Computed values

Q: What does RPBE//r²SCAN+rVV10 give for the reaction O(g) → O(surface) on initially clean Al(110) after adsorption of 1.1 O atoms per nm² (0.90 nm² supercell) (remark: r2SCAN+rVV10 missed its lab check)?
A: The coverage-averaged reaction energy, 0 → this coverage is -6.48 eV.